| crystal | symmetry | method | result |
|---|---|---|---|
| LaCeAg2Sb4 (lanthanum cerium silver antimonide) | P4mm, tetragonal | r2SCAN+rVV10 | local magnetic moment on Ce 0.87 μB |
| NaPuWMoO8 | I-4, tetragonal | r2SCAN+U | local magnetic moment on Pu 4.47 μB |
| SrAcNiO4 | I4mm | r2SCAN+U | local magnetic moment on Ni 1.22 μB |
| KMo(SO4)2 | P-3, trigonal | r2SCAN+U | local magnetic moment on Mo 1.80 μB |
| LaCrF6 (lanthanum chromium fluoride) | R-3m, rhombohedral | r2SCAN+U | local magnetic moment on Cr 2.39 μB |
| CaLaPuN3 (calcium lanthanum plutonium nitride) | P2_1/m, monoclinic | r2SCAN | local magnetic moment on Pu 3.74 μB |
| ordered Ba0.625Sr0.125Ca0.25 | Pmc2_1, orthorhombic | r2SCAN | local magnetic moment on Sr -0.06 μB |
| La3YSb2 (lanthanum yttrium antimonide) | Ibam, orthorhombic | r2SCAN+rVV10 | local magnetic moment on Y -0.06 μB |